LAK gives Hf4NiP (P4/mcc) (r2SCAN structure) a mean Fermi velocity of 3.38 ×10⁵ m/s.